Calculated properties

[r²SCANh] Zn5HfV5BO21 (P1): theoretical E_gap = 2.84 eV
[DFT (r2SCAN)] La3TaS7 (P6_3): theoretical density = 4.90 g cm⁻³, energy above the convex hull of competing phases = 10 meV atom⁻¹, cohesive energy E_c = 5.72 eV per atom
[DFT (r2SCAN)] KPtSn (Pnma): bulk modulus B = 60 GPa
[r²SCAN+rVV10] Sr2BiAlS5 (Pnma), (011) surface: ionization potential = 5.17 eV
[DFT (r2SCAN)] Y3O2 (P-3m1): theoretical density = 4.78 g cm⁻³, energy above the convex hull of competing phases = 47 meV atom⁻¹, cohesive energy E_c = 6.14 eV per atom, DOS at the Fermi level = 0.22 per eV per atom
[DFT (r2SCAN)] CdInAlGeP4 (I-4): enthalpy of formation = -0.35 eV per atom
[hybrid DFT (HSE06)] 4H-barium metagermanate: theoretical smallest valence-to-conduction band separation at the same k-point = 3.20 eV
[DFT (PBEsol)] PdGaSn (F-43m): theoretical density = 8.30 g cm⁻³, energy above the convex hull of competing phases = 39 meV atom⁻¹, DOS at the Fermi level = 0.35 per eV per atom